InGaZnO4 (amorphous, low density, 5.24 g/cm³), O atom (neighbours Zn at 2.00 Å (which has 5 O), In at 2.04 Å (5 O), In at 2.05 Å (5 O)), non-defective cell, melt-quench realization 2, spectrum broadened by 1 eV, photon energies calibrated using the experimental ZnO peak / r²SCAN with half a core hole (remark: not checked against measurements; a learned potential made the glass) / peak absorption cross section at the oxygen K edge (1st peak out of 4) 0.95 Mb / X-ray absorption cross-section σ at the 2nd of 4 O K-edge peaks 0.82 Mb / O K-edge XANES intensity at the top of peak 3 of 4 (as a cross section) 0.64 Mb / O K-edge absorption cross section at the 4th of 4 peaks 0.44 Mb